Calculated properties

formula	symmetry	case	functional	result
SrMgSe<sub>4</sub>	I222, No. 23	-	WC	cell volume per atom 24.8 Å³/atom
B<sub>2</sub>NP	P-4m2, No. 115	+2.4% biaxial (001) strain at constant perpendicular cell length	rev-vdW-DF2	conduction-band effective mass 0.32 m_e